Computed values

[BEEF-vdW] AlGa3PSb3, (11-20) film, about 8 Å thick (on the ordered crystal's own axes), with As for the outermost Sb: CBM depth below vacuum = 4.16 eV
[HSE06] Cd5S3Se2 (010) surface in #44, 10.5 Å film: CBM depth below vacuum = 4.07 eV